Simulation summary

Task: estimate the r2SCAN meta-GGA result for the neutral Ar_i defect in La3AgSiS7 (P63) (periodic cell with 24 atoms).
Answer: largest displacement magnitude among host-lattice atoms 0.899 angstrom

Q: What does DFT (PBEsol) give for the neutral V_Rb defect in rubidium potassium rhodium fluoride (RbKRhF6) (F-43m) (periodic cell with 36 atoms)?
A: The total magnetic moment per cell is 4.999 Bohr magnetons and the largest atomic spin magnetic moment is 0.818 Bohr magnetons.

Q: What does r2SCAN meta-GGA give for C2Si(11-20) (P3m1) (slab thickness = 5.9 Å)?
A: The VBM depth below vacuum is 5.18 eV.

Task: estimate the HSEsol result for a neutral In-on-Sb antisite (site 1 of 2) in a sheet of ScInSb2Te6 (20-atom cell) (remark: doubtful).
Answer: electron affinity 4.64 eV

Q: What does HSE06@PBE give for the (11-20) facet of cadmium zinc selenide (CdZn2Se3) (P3m1) (slab thickness = 8.1 Å)?
A: The electron affinity is 3.59 eV.

Task: estimate the optB88-vdW result for LaZnSbO(100) (P4/nmm) (slab thickness = 4.2 Å).
Answer: VBM depth below vacuum 3.56 eV

Q: What does HSE06@PBE give for a 2D form of sodium lithium niobium bromide (NaLiNb2Br12) (Pc) (1-layer)?
A: The electron affinity is 4.58 eV.

Q: What does r2SCAN meta-GGA give for ScBN2 (Pmc21)?
A: The orientationally averaged electronic relative permittivity εr,∞ is 6.693 and the direction-averaged n(0) is 2.587.

Task: estimate the DFT (PBE) result for a neutral F vacancy in RbBe2BO3F2 (R32) (36-atom cell, from the pure elements).
Answer: E_form 6.66 eV

Task: estimate the HSE06+D3(BJ)-ATM result for ordered In0.4Al0.6Sb(11-20) (R3m) (slab thickness = 9.0 Å).
Answer: computed VBM–CBM gap 1.35 eV

Q: What does DFT (PBEsol) give for the W_V defect in gold aluminum vanadium oxide (AuAlV2O7) (C2) (on 1 of 6 sublattice sites)?
A: The cell parameter a is 7.111 angstrom, the unit cell dimension b is 7.892 angstrom, the c lattice constant is 4.974 angstrom, the average of the 4 shortest interatomic distances from the doping site is 1.814 angstrom and the relative variation of the volume per atom is 1.230 %.

Q: What does DFT (PBE) give for β-tin elemental silicon(110) (I41/amd) (slab thickness = 6.8 Å)?
A: The work function Φ is 4.89 eV.
In the lab, Si (Fd-3m) shows a work function of 4.7 eV (single crystal, (110) face, clean reconstructed surface).